crystal & symmetry & case & functional & remark & result \\
\hline
monoclinic SrAlSiP$_{3}$ & #4 & - & DFT (r2SCAN) & doubtful & harmonic average of the effective mass of holes over crystal directions 0.654 m₀ \\
rhombohedral K$_{3}$AuC$_{4}$N$_{4}$ & #161 & - & M06-SX & - & calculated minimum direct band gap 5.978 eV \\
Ti2Mo2C3 & C2/m & - & OFR2 & - & density of states N(E) averaged over approximately E$_{F}$ ± 0.2 eV 0.380 states/eV per atom \\
triclinic Ag$_{2}$BrICl$_{2}$ & #1 & - & HSE06+D3(BJ) & - & density of states N(E) averaged over approximately E$_{F}$ ± 0.4 eV 0.300 states/eV per atom \\
tetragonal WSi & #129 & uniaxially strained by -1% along [100] & r2SCAN+SOC & - & mean atomic volume 13.9 Å³/atom \\
Nb3CuAu2Zn6 & Cmmm & -3.6% uniaxial strain along [010], other dimensions held & HISS+SOC & - & density of states N(E) averaged over approximately E$_{F}$ ± 0.4 eV 0.296 states/eV per atom; uniaxial tensile stress (negative in compression) -7.540 GPa \\
tetragonal BAl$_{4}$As$_{5}$ & #82 & - & MACE-MPA-0 (machine-learned potential) & without LO-TO splitting & ω$_{max}$(Γ) 426 cm⁻¹ \\
hexagonal AgCuAl$_{2}$O$_{4}$ & #187 & -3.6% (0001) biaxial strain & DFT-PBEsol & - & min. optical phonon freq. at Γ (imag. as negative) 62.65 cm⁻¹; ε$_{∞}$ (isotropic average) 6.092; static refractive index n(0) averaged over directions 2.468; birefringence Δn (n$_{e}$ − n$_{o}$) -0.266 \\
tetragonal AuAl$_{4}$Si & #123 & - & PET-OMat-S (machine-learned potential) & - & elastic modulus C$_{44}$ 43.07 GPa; ν$_{H}$ 0.333; longitudinal wave velocity of the polycrystalline aggregate 5.172 km s⁻¹; v$_{t}$ (polycrystal) 2.587 km s⁻¹; Debye temperature (elastic) 328.5 K \\
LN-type ZnTiO$_{3}$ & - & uniaxially strained by -1.6% along [1$\bar{1}$00] & PET-MAD-S 1.6 (machine-learned potential) & - & energy relative to the unstrained structure 1.845 meV/atom; uniaxial tensile stress (negative in compression) -3.721 GPa \\
trigonal LiScSTe & #156 & - & MACE-MPA-0 (machine-learned potential) & - & Hill-averaged shear modulus G$_{H}$ 19.12 GPa; aggregate Young's modulus Y (VRH) 50.44 GPa; elastic modulus C$_{11}$ 83.28 GPa; elastic modulus C$_{12}$ 31.00 GPa; elastic modulus C$_{13}$ 27.94 GPa; elastic modulus C$_{33}$ 79.20 GPa \\
rhombohedral Cs$_{3}$PS$_{3}$ & #160 & uniaxially strained by +1.5% along [1$\bar{1}$00] & MACE-MPA-0 (machine-learned potential) & - & energy relative to the unstrained structure 0.117 meV/atom; uniaxial tensile stress (negative in compression) 0.000 GPa \\